Calculated properties

orthorhombic Mg2Cd3S5 (Imm2), (010) surface plane, slab thickness = 10.2 Å
functional: DFT-PBEsol
valence band maximum below the vacuum level: 5.88 eV